initially clean Ge(100)-p(2×2) (asymmetric dimers) with 4.7 HBr/nm² added, recoil ejection of Br from the surface, single trajectory, topmost Br bonded to 1 surface Ge atom and given 3.991 eV of kinetic energy along the outward normal, 1.28 nm² supercell, T = 0 K
functional: r2SCAN molecular dynamics
force pulling the Br atom back toward the surface at 18.39 fs: 2.07 eV/Å
force pulling the Br atom back toward the surface at 38.19 fs: 1.82 eV/Å
force pulling the Br atom back toward the surface at 60.19 fs: 1.49 eV/Å
force pulling the Br atom back toward the surface at 90.99 fs: 0.94 eV/Å
force pulling the Br atom back toward the surface at 132.79 fs: 0.34 eV/Å